Computed values

Within r2SCAN+rVV10, Ho2PmK3Se6 (#12) is found to have an electron effective mass mn* (density of states) of 1.4 m_0, a CB effective density of states at room temperature of 3.9e+19 cm⁻³, an energy separation between the two lowest conduction bands of 0.37 eV, an effective mass of a hole (m*h) of 0.70 m_0, a hole density-of-states effective mass of 1.3 m_0 and an effective DOS Nv (T = 300 K) of 3.8e+19 cm⁻³.
Within r²SCAN, Nb2NdCs3O8 (#164) (remark: 4f levels left out) is found to have a calculated direct gap Eg^dir of 4.89 eV.
Within r2SCAN shifted to the HSE06 gap, PtP2O7 (#2) is found to have a static refractive index n(0) of 1.89, a high-frequency dielectric constant of 3.57, a refractive index at 589 nm of 1.94, a double refraction at long wavelengths of 0.110, a double refraction for 589 nm light of 0.135 and an Abbe no. of 22.
Within r²SCAN, Ti2NiGa (P4/mmm) is found to have a principal EFG component Vzz at the Ti site of 0.82 ×10²¹ V/m², a titanium electric field gradient (EFG) asymmetry parameter of 0.00, a magnitude of CQ(Ti) of 4.88 MHz, a frequency of the uppermost Ti NQR line of 1.04 MHz, a principal EFG component Vzz at the Ni site of -4.39 ×10²¹ V/m² and a nickel electric field gradient (EFG) asymmetry parameter of 0.00.
TcRbF6 (#166) was studied in r²SCAN, where its electron effective mass mn* (density of states) equals 15 m_0, its CB effective density of states at room temperature equals 1.4e+21 cm⁻³, its energy offset of the next same-spin conduction band equals 4.00 eV, its energy distance to the bottom of the conduction band of opposite spin equals 0.90 eV, its effective mass of a hole (m*h) equals 11 m_0 and its hole density-of-states effective mass equals 5.8 m_0.
RuTaSc (#63) was studied in r²SCAN, where its first-neighbor distance r(Ta–Ru) equals 2.62 Å and its first-neighbor distance r(Sc–Ru) equals 2.81 Å.
Within r2SCAN with spin–orbit coupling, BaZnGaF7 (P21/c) is found to have a spin splitting of the valence band of 0.00 meV, a valence-band linear Rashba/Dresselhaus spin-splitting coefficient of 0.00 eV Å, a magnitude of the conduction-band spin splitting of 0.00 meV and a coefficient α of the linear-in-k spin splitting in the conduction band of 0.00 eV Å.
Within r²SCAN, UK2Te3O12 (#166) is found to have a mean Bader basin volume V_Bader of K of 24.4 Å3, a mean Bader basin volume V_Bader of U of 15.7 Å3, a mean Bader basin volume V_Bader of Te of 9.1 Å3 and a mean Bader basin volume V_Bader of O of 16.3 Å3.